First-principles data

Compound & System & Functional & Remark & E_ads (negative for stable adsorption) [eV] \\
\hline
NEtMe2 adsorbed on α-cristobalite SiO2(101) with 4.9 single silanols per nm² & coverage 0.61 per nm², intact & r2SCAN+rVV10 & this method missed its lab check & -0.96 \\
NO adsorbed on Si(100)-(2×1), with one OH and one H on each dimer, and every OH on the same side of the row & coverage 0.85 per nm², intact & rev-vdW-DF2//r2SCAN+rVV10 & not checked against measurements; at best metastable, as a reacted form is lower in r2SCAN+rVV10 & -0.23 \\
PEt3 adsorbed on hydroxylated α-Al2O3(0001), with 15.3 bridging OH per nm² & coverage 0.73 per nm², intact & r2SCAN+rVV10 & not checked against measurements & -0.77 \\
Mo(NtBu)2(NMe2)2 adsorbed on amorphous HfO2 with 6.7 OH per nm² & coverage 0.42 per nm², intact & rev-vdW-DF2//r2SCAN+rVV10 & not checked against measurements; one small patch, and a learned potential made the glass; at best metastable, as a reacted form is lower in r2SCAN+rVV10 & -1.23 \\